Simulation summary

cubic MoCo3(111) surface in Pm-3m, 8.2 Å film by PET-OMat-S (machine-learned potential) → surface energy 2.34 J/m²